Computed values

Si$_\text{As}$ in As$_{2}$CsF$_{12}$K [P$\bar{1}$] (x_Si = 25%) was studied in LDA, where its net spin moment of the cell equals 1 μB and its largest spin moment on one atom equals 0.172 μB.
Within PBE, Se$_\text{Cl}$ in ClHNa$_{2}$ [C2/m] (+0.5% equibiaxial strain in (10$\bar{1}$0) ∥ cubic {211}, replacing 1 in every 9) is found to have a net spin moment of the cell of 0.999 μB and a largest spin moment on one atom of 0.472 μB.
Within WC, Ga$_\text{Mg}$ (site 1 of 2) in calcium magnesium hydride (CaMg$_{3}$H$_{8}$) [Immm] (on 1 of 6 sublattice sites) (remark: doubtful) is found to have a net spin moment of the cell of 0.412 μB and a largest spin moment on one atom of 0.025 μB.
Within PBEsol, neutral V$_\text{Ta}$ (site 1 of 2) in lanthanum yttrium tantalum oxide (LaYTa$_{2}$O$_{8}$) [C2] (24-atom host supercell) is found to have a net spin moment of the cell of 5 μB and a largest spin moment on one atom of 0.879 μB.